{"formula": "dissociative (e,2e) reaction of gas-phase SnF2(OH) leading to neutral SnF(OH) and the F⁺ ion", "xc": "CCSD(T)//ωB97X-D3(BJ)", "remark": "not checked against measurements", "thermodynamic threshold (T = 0 K) [eV]": 20.00}
{"formula": "the gas-phase dissociative electron attachment e⁻ + SiFCl3 → SiFCl2⁻ + Cl", "xc": "r2SCAN-D4//ωB97X-D3(BJ)", "remark": "not checked against measurements", "thermodynamic threshold (T = 0 K) [eV]": 2.11}
{"formula": "gas-phase ion-pair formation e⁻ + MoCp2Me → MoCp2⁺ + CH3⁻ + e⁻", "xc": "B2GP-PLYP-D3(BJ)//ωB97X-D3(BJ)", "remark": "not checked against measurements", "thermodynamic threshold (T = 0 K) [eV]": 7.85}
{"formula": "gas-phase dissociative ionization e⁻ + CoCl2(NHMe2) → CoCl2⁺ + HNMe2 + 2 e⁻", "xc": "PBE0-D3(BJ)//ωB97X-D3(BJ)", "remark": "not checked against measurements", "thermodynamic threshold (T = 0 K) [eV]": 11.72}
{"formula": "the gas-phase ion-pair formation e⁻ + AlF3(OMe2) → AlF3⁻ + Me2O⁺ + e⁻", "xc": "B2GP-PLYP-D3(BJ)//ωB97X-D3(BJ)", "remark": "not checked against measurements", "thermodynamic threshold (T = 0 K) [eV]": 10.44}
{"formula": "the gas-phase dissociative electron attachment e⁻ + SnMe3(NHtBu) → SnMe2(NHtBu)⁻ + CH3", "xc": "PBE0-D3(BJ)//ωB97X-D3(BJ)", "remark": "not checked against measurements", "thermodynamic threshold (T = 0 K) [eV]": 1.16}
{"formula": "dissociative electron attachment to gas-phase CoF(CO) yielding F⁻ and Co(CO)", "xc": "PBE0-D3(BJ)//ωB97X-D3(BJ)", "remark": "not checked against measurements", "thermodynamic threshold (T = 0 K) [eV]": 2.27}
{"formula": "gas-phase dissociative ionization e⁻ + InMe2(OAc) → InMe2⁺ + OAc + 2 e⁻", "xc": "r2SCAN-D4//ωB97X-D3(BJ)", "remark": "not checked against measurements", "thermodynamic threshold (T = 0 K) [eV]": 10.12}
{"formula": "Br-atom loss on electron ionization of gaseous FeBr2(CO)4 (products: FeBr(CO)4⁺ + Br + 2 e⁻)", "xc": "r2SCAN-D4//ωB97X-D3(BJ)", "remark": "not checked against measurements; a ground state's spin is unsure", "thermodynamic threshold (T = 0 K) [eV]": 10.27}
{"formula": "the gas-phase dissociative ionization e⁻ + CHF2CHF → CHF2CF + H⁺ + 2 e⁻", "case": "parent molecule: 1,2,2-trifluoroethyl radical", "xc": "ωB97M-V//ωB97X-D3(BJ)", "remark": "not checked against measurements", "thermodynamic threshold (T = 0 K) [eV]": 17.45}
{"formula": "the gas-phase dissociative ionization e⁻ + CHCl2I → CCl2I⁺ + H + 2 e⁻", "xc": "B2GP-PLYP-D3(BJ)//ωB97X-D3(BJ)", "remark": "this method's mean absolute error is over its lab check's limit", "thermodynamic threshold (T = 0 K) [eV]": 11.57}
{"formula": "the gas-phase ion-pair formation e⁻ + Co(CO)3(NO) → Co(CO)2(NO)⁻ + CO⁺ + e⁻", "xc": "ωB97M-V//ωB97X-D3(BJ)", "remark": "not checked against measurements; spin-contaminated", "thermodynamic threshold (T = 0 K) [eV]": 13.86}
{"formula": "dissociative (e,2e) reaction of gas-phase MoOF3 leading to neutral MoF3 and the O⁺ ion", "xc": "CCSD(T)//ωB97X-D3(BJ)", "remark": "not checked against measurements; some of this molecule's thresholds have a large triples correction", "thermodynamic threshold (T = 0 K) [eV]": 19.56}
{"formula": "gas-phase dissociative ionization e⁻ + GaMe2(nBu) → GaMe2 + nBu⁺ (rearranged) + 2 e⁻", "xc": "B2GP-PLYP-D3(BJ)//ωB97X-D3(BJ)", "remark": "not checked against measurements", "thermodynamic threshold (T = 0 K) [eV]": 10.09}
{"formula": "reaction MoCl5(AsH3)(g) + e⁻ → MoCl5⁻(g) + AsH3⁺(g) + e⁻", "xc": "PBE0-D3(BJ)//ωB97X-D3(BJ)", "remark": "not checked against measurements", "thermodynamic threshold (T = 0 K) [eV]": 6.09}
{"formula": "dissociative electron attachment to gas-phase C2F5CH2OH yielding F⁻ and CF3CFCH2OH", "case": "parent molecule: 2,2,3,3,3-pentafluoro-1-propanol", "xc": "PBE0-D3(BJ)//ωB97X-D3(BJ)", "remark": "not checked against measurements", "thermodynamic threshold (T = 0 K) [eV]": 1.64}